amorphous InGaZnO4 cooled from the melt at 270 K/ps, Ga atom (neighbours O at 1.81, 1.83 and 1.84 Å; H at 1.62 Å; nearest metal Zn at 3.03 Å; 1.62 Å from the defect) at an O vacancy holding one H (charge +1; as H on metal; the missing O was bonded to 1 In, 1 Ga and 2 Zn; nearest metals Ga at 1.9 Å, Zn at 2.0 Å, In at 2.1 Å, Zn at 2.6 Å and Ga at 3.5 Å) by HSE06 ΔSCF on r2SCAN geometries (remark: not checked against measurements; a learned potential made the glass; without the cell's charged background, about 0.2 eV higher per unit of positive charge) → core-level Ga 2p binding-energy shift (relative to its element's mean in the defect-free film) -0.47 eV